Q: What does rev-vdW-DF2 give for SiHCl2* on Co/Si-terminated CoSi(100) precovered with 20.5 Co*/nm² (slab cell with a surface area of 1.17 nm²) (remark: an adsorbed state may be short-lived)?
A: The smallest bond length between Cl of the adsorbate and Co of the surface is 2.44 Å, the smallest bond length between Si of the adsorbate and Co of the surface is 2.14 Å, the smallest bond length between H of the adsorbate and Co of the surface is 1.67 Å, the longest Cl-Si bond length in the adsorbate is 2.18 Å and the Si-H bond length of the adsorbed species is 1.65 Å.

Q: What does r²SCAN+rVV10 give for ClF3 adsorbed on bare Co(0001) (coverage 1.19 per nm², reacted: split into Cl (on Co) and 3 × F (on Co), 3 Cl-F bonds opened)?
A: The shortest Cl_ads–Co_surf bond distance is 2.28 Å and the shortest F_ads–Co_surf bond distance is 1.97 Å.